monoclinic Gd2GeO5 (space group C2/c) | r2SCAN | log-log slope of magnetic moment versus volume 0.01 | bulk modulus of elasticity 72.5 GPa
orthorhombic CoPt (space group Pmma) | r2SCAN | log-log slope of magnetic moment versus volume 0.24 | bulk modulus of elasticity 228 GPa
monoclinic Zr2Mn2C3 (space group C2/m) | r2SCAN | log-log slope of magnetic moment versus volume 1.70 | bulk modulus of elasticity 153 GPa
monoclinic NiSn3(PO4)4 (space group Pm) | r2SCAN+U | log-log slope of magnetic moment versus volume -0.03 | bulk modulus of elasticity 41.9 GPa
tetragonal Sr2MnPd3Sb4 (space group P-4m2) | r2SCAN | log-log slope of magnetic moment versus volume 0.39 | bulk modulus of elasticity 74.7 GPa
tetragonal GdCuAs2 (space group P4/nmm) | r2SCAN | log-log slope of magnetic moment versus volume 0.02 | bulk modulus of elasticity 94.7 GPa
monoclinic PtIrO4 (space group P2/m) | r2SCAN | log-log slope of magnetic moment versus volume 1.50 | bulk modulus of elasticity 239 GPa
tetragonal VMnGa (space group I4mm) | r2SCAN | log-log slope of magnetic moment versus volume 1.17 | bulk modulus of elasticity 103 GPa
tetragonal V4Co5 (space group I4/mmm) | r2SCAN | log-log slope of magnetic moment versus volume 3.40 | bulk modulus of elasticity 183 GPa
hexagonal TmMnGe (space group P-62m) | r2SCAN (remark: 4f moments left out) | log-log slope of magnetic moment versus volume 0.63 | bulk modulus of elasticity 84.9 GPa
tetragonal Ti4NbPt5 (space group P4/mmm) | r2SCAN | log-log slope of magnetic moment versus volume 0.85 | bulk modulus of elasticity 217 GPa
monoclinic Sc2Hf3Co2 (space group C2/m) | r2SCAN | log-log slope of magnetic moment versus volume 2.64 | bulk modulus of elasticity 98.7 GPa
CrCo6Ga5 (space group Cmmm) | r2SCAN | log-log slope of magnetic moment versus volume 1.90 | bulk modulus of elasticity 182 GPa
tetragonal V2CoIr2CuAl2 (space group P-4m2) | r2SCAN | log-log slope of magnetic moment versus volume 0.06 | bulk modulus of elasticity 221 GPa
orthorhombic Ca4Al (space group Ibam) | r2SCAN | log-log slope of magnetic moment versus volume -1.04 | bulk modulus of elasticity 19.2 GPa
cubic Ti2NbMo (space group F-43m) | r2SCAN | log-log slope of magnetic moment versus volume 1.20 | bulk modulus of elasticity 160 GPa
rhombohedral Sc4Mg3Sn (space group R-3m) | r2SCAN | log-log slope of magnetic moment versus volume 1.93 | bulk modulus of elasticity 58.3 GPa
orthorhombic Ti4VZn5 (space group Pmmm) | r2SCAN | log-log slope of magnetic moment versus volume 1.38 | bulk modulus of elasticity 115 GPa
monoclinic MnPd6Ga2 (space group C2/m) | r2SCAN | log-log slope of magnetic moment versus volume 0.26 | bulk modulus of elasticity 163 GPa
La4PdGe3 (space group Pmm2) | r2SCAN | log-log slope of magnetic moment versus volume -1.16 | bulk modulus of elasticity 62.7 GPa
hexagonal YSc3Mg3 (space group P63/m) | r2SCAN | log-log slope of magnetic moment versus volume 0.07 | bulk modulus of elasticity 47.1 GPa
hexagonal Ta3V2Ge3 (space group P63/mcm) | r2SCAN | log-log slope of magnetic moment versus volume 19.0 | bulk modulus of elasticity 185 GPa
Ce2Pd2In (space group P4/mbm) | r2SCAN | log-log slope of magnetic moment versus volume 1.34 | bulk modulus of elasticity 75.7 GPa
Sc3MnRh4 (space group R-3m) | r2SCAN | log-log slope of magnetic moment versus volume 0.44 | bulk modulus of elasticity 154 GPa